- O_i in a-In-Zn-O (In:Zn = 5:1), where at net charge 0 the defect is a peroxide dumbbell, its two O ends bound to In at 2.19/2.20/2.64 Å and 2.13/2.29 Å respectively: DD-PBE0 (remark: a learned potential made the glass; not checked against measurements, and a related check on crystals missed; a single hole may be bound too weakly; one site in one model; includes a lasting rearrangement of the glass; a lower form of another sort isn't counted) effective electron–electron correlation energy U -0.85 eV
- bare W(110), Si atom (bonded to N and 3 C) of intact adsorbed SiMe3(NEt2), coverage 0.88 per nm²: PBEsol ΔSCF on r2SCAN+rVV10 geometries (remark: its lab check passed, but had no case like this; the hole is probably overscreened in this small cell) Si 2p3/2 core-level binding energy (CLBE, Fermi-level reference, aligned to one measured peak) 101.18 eV
- clean m-HfO2(001), surface O atom (bonded to 2 Hf; 0.2 Å below the adsorbate-free surface's top heavy atom) beside intact adsorbed Hf(NMe2)4, surface coverage 0.95 nm⁻²: HSE06 ΔSCF on r2SCAN+rVV10 geometries (remark: its lab check passed, but had no case like this; the surface is metastable, as it has a lower form; partly dissociated, with a bond stretched by over 18%; includes a rearrangement of the slab) BE(O 1s) relative to E_vac of the surface prior to adsorption (single-line experimental calibration) 534.95 eV, oxygen 1s core-electron binding energy shift (ΔCEBE) from the same level in the substrate -1.09 eV
- amorphous In-Ga oxide (In:Ga = 2:1), O atom (bonded to 2 In and 1 Ga; to 3 In and 1 Ga without the defect; 2.88 Å from the defect) at an O vacancy holding two H (charge 0; as two H on metals; the missing O was bonded to 2 In and 1 Ga; nearest metals Ga at 1.9 Å, In at 2.0 Å, In at 2.1 Å, In at 3.4 Å and In at 3.8 Å): HSE06 on r2SCAN geometries (remark: such values missed their lab check; a learned potential made the glass; the structure isn't a minimum in HSE06; includes a lasting rearrangement of the glass) ¹⁷O NMR quadrupolar coupling parameter C_Q 5.13 MHz
- amorphous In-Ga-Zn oxide (In:Ga:Zn = 3:2:1), O atom (bonded to 3 Ga; 2.89 Å from the defect) at an O vacancy holding one H (charge -1; as H on metal; the missing O was bonded to 2 In and 1 Ga; nearest metals In at 1.9 Å, In at 2.1 Å, Ga at 2.4 Å, Ga at 3.3 Å and Ga at 3.4 Å): LAK on r2SCAN geometries (remark: such values missed their lab check; a learned potential made the glass; it may ionize in a larger cell; metals trap two of the electrons, and in HSE06 such forms are almost never as stable as charge +1) ¹⁷O NMR quadrupolar coupling parameter C_Q 4.84 MHz
- a-In–Ga–Zn–O with cation ratio In:Ga:Zn = 1:3:2, O atom (bonded to 2 Ga and 1 Zn; 2.94 Å from the defect) at an O vacancy (charge +2; the missing O was bonded to 1 In and 2 Ga; nearest metals In at 2.2 Å, Ga at 2.4 Å, Ga at 2.8 Å, Ga at 2.9 Å and Zn at 3.0 Å): r2SCAN (remark: not checked against measurements; a learned potential made the glass; without the cell's charged background, about 0.2 eV higher per unit of positive charge; with the core hole its sign may differ) initial-state ΔBE(O 1s) vs. the O mean in the defect-free film 0.04 eV, defect-induced initial-state shift in the O 1s binding energy of the same atom 0.06 eV
- gaseous CoCl2(NH3), name: amminedichlorocobalt: binary-encounter-Bethe (BEB) theory on G0W0 levels//ωB97X-D3(BJ) (remark: not checked against measurements) σ_max (total electron-impact ionization) 13.2 Å², electron ionization (EI) cross-section peak energy 81 eV
- gas-phase dissociative ionization e⁻ + Co(MeCp)(chd) → Co(chd) + MeCp⁺ + 2 e⁻, chd: 1,3-cyclohexadiene: ωB97M-V//ωB97X-D3(BJ) (remark: not checked against measurements; the double hybrid and the other functionals disagree; a ground state's spin is unsure) 0 K thermochemical threshold energy 12.18 eV
- OSG (SiCOH) with one methyl group per Si atom (modeled as Si22C22O33H66), one NO molecule, at the bottleneck of one simulation cell, centered 1.91 Å from the nearest atom of the unperturbed glass, shortest guest–host contact O···H 2.50 Å: r2SCAN+rVV10 (remark: the glass is a bond-switching model; the search can miss sites where the gas takes an electron or reacts; the top is approximate, as no saddle converged) jump distance 4.9 Å, maximum host-atom displacement between the endpoints of the migration step 0.7 Å, migration energy Em for that individual jump from its shallower side, computed with coarser settings 0.13 eV, diffusion barrier of that individual hop from its more stable site, with coarser settings 0.21 eV
- cubic zirconium monocarbide in Fm-3m, vacancy-assisted Ir migration, substitutional on the Zr site, paired with a Zr vacancy, chemical potentials limited by the elemental phases or spontaneous vacancy formation, competing compounds neglected: optB86b-vdW on r2SCAN geometries (remark: the same calculation in r2SCAN missed its lab check; a lower path may be missing; diffusion in real samples may be far faster) Zr-rich activation energy for diffusion via equilibrium vacancies 10.86 eV, C-rich activation energy for diffusion via equilibrium vacancies 9.67 eV
- amorphous In-Zn oxide (In:Zn = 2:1), O atom (bonded to 2 In and 1 Zn; to 2 In and 2 Zn without the defect; 2.56 Å from the defect) at an O vacancy (charge +2; the missing O was bonded to 4 In and 1 Zn; nearest metals Zn at 2.3 Å, In at 2.4 Å, In at 2.4 Å, In at 2.5 Å and In at 2.8 Å): r2SCAN (remark: not checked against measurements; a learned potential made the glass; includes a lasting rearrangement of the glass; without the cell's charged background, about 0.2 eV higher per unit of positive charge; with the core hole its sign may differ) initial-state ΔBE(O 1s) vs. the O mean in the defect-free film 0.02 eV, defect-induced initial-state shift in the O 1s binding energy of the same atom -0.09 eV
- bare Ta(110), N atom (bonded to 2 C and Hf) of intact adsorbed HfCp(NMe2)3, coverage 0.81 per nm²: r2SCAN ΔSCF on r2SCAN+rVV10 geometries (remark: not checked against measurements; partly dissociated, with a bond stretched by over 18%) initial-state part of the N 1s shift (relative to N bonded to 2 C and Hf in gaseous HfCp(NMe2)3, a mean over 3 such atoms, after adding the adsorbate-free surface's work function) 1.97 eV